Computed values

Within r²SCAN+rVV10, a full inhibitor layer of acetylacetone (enol) (bound by Hacac → C5H7O2* + ½ H2) on bare cobalt(0001) (1.47 nm² cell, 2.7 molecules per nm²) is found to have a work function φ of 3.16 eV.